Simulation summary

ordered Mg0.2Cd0.8Te in R3m, no. 160, interstitial Te by HSE06 hybrid DFT → transition level ε(+1/+2) measured from the VBM 0.08 eV, transition level ε(+1/+2) measured down from the CBM 1.70 eV, transition level ε(0/+1) measured from the VBM 0.08 eV, donor ionization energy (0/+1) 1.70 eV
Sc2HfN2 in R-3m, (0001) surface, ending in Sc over N by r2SCAN meta-GGA → surface energy 1.38 J m⁻²
BeZnSn2As4 in I-42m, no. 121, (110) face, terminated by half a plane of As, with 2 Sn beneath, from the bulk band edges by HSE06 hybrid DFT → VBM depth below vacuum 4.90 eV
V6ZnAl5 in Immm, no. 71, (123) face, V6ZnAl5-terminated, with V6ZnAl5 beneath by r2SCAN meta-GGA → magnetization integrated within the sphere around each topmost V atom 2.01 μ_B
Li7NbO6 in R3, no. 146, (11-23) face, Li-terminated, with Li and Li beneath, from the bulk band edges by HSE06 hybrid DFT → VBM depth below vacuum 5.59 eV
GeO2 in Pna21, no. 33, (010) face, O-terminated, with Ge, O and O beneath by r2SCAN meta-GGA → energy of filled surface states above the top of the valence band 1.62 eV, isotropic surface stress f (tensile positive) 0.1 N/m
ordered ScSe0.5S0.5 in R3m, no. 160 by r2SCAN meta-GGA → distance between the nearest scandium and sulfur atoms 2.54 Å, distance between the nearest scandium and selenium atoms 2.76 Å
alpha-AgAlO2, (11-20) face, AgAlO2-terminated, with AgAlO2 beneath, from the bulk band edges by r2SCAN meta-GGA → electron affinity χ 3.43 eV
CsAg5Te3 in P42/mnm, no. 136, I-on-Te substitution, 4f position, fractional coordinates 0.4, 0.4, 0 by DD-RSH-CAM → transition level ε(0/+1) measured from the VBM 0.67 eV, donor ionization energy (0/+1) 0.01 eV
spinel ZnSc2S4, vanadium-on-Zn substitution, at the defect's most favorable μ limit by r2SCAN with HSE06 band edges (remark: further charges may be stable) → energy of defect formation with the Fermi level at the gap centre 0.29 eV
AlN, pair made of a B-on-Al substitution and an O-on-N substitution by r2SCAN meta-GGA → association energy (energy cost of separating the pair) for B(Al)[0] + O(N)[+1] -> (B(Al)-O(N))[+1] 0.88 eV, association energy (energy cost of separating the pair) for B(Al)[0] + O(N)[0] -> (B(Al)-O(N))[0] 1.46 eV, association energy (energy cost of separating the pair) for B(Al)[0] + O(N)[-1] -> (B(Al)-O(N))[-1] 1.43 eV
Sc5MgCo4 in P4/mmm, no. 123, (100) face, MgCo4-terminated, with 5 Sc beneath by r2SCAN meta-GGA → workfunction 3.90 eV
Ge, Cu hopping between interstitial positions, 1+ charge state by RPA+ on HSE06's orbitals (remark: The lowest form's or the saddle's largest moves, in the smaller cell and then in HSE06, add up to over 0.8 Å, so HSE06's value is less sure; In this method r2SCAN's two structures are level within 0.03 eV, so they probably aren't its own minimum and saddle, and its own barrier may be higher; The program warned of gap_may_close) → energy barrier for migration in three dimensions 0.00 eV
ScTiSbO6 in P-31c, no. 163, (10-12) face, terminated by 2 O, with 2 O and TiSb beneath by r2SCAN meta-GGA → surface relaxation Δz of the outer O atoms (relative to the slab center, outward positive) -0.03 Å
Sc4Sb3Se in Cmmm, no. 65, (201) face, Sc4Sb3Se-terminated, with Sc4Sb3Se beneath by r2SCAN meta-GGA → surface relaxation Δz of the outer Sc atoms (relative to the slab center, outward positive) -0.19 Å, surface relaxation Δz of the outer Se atoms (relative to the slab center, outward positive) -0.06 Å
La3NiAlS7 in P63, no. 173, (11-20) face, La-terminated, with La beneath, from the bulk band edges by r2SCAN meta-GGA → VBM depth below vacuum 4.20 eV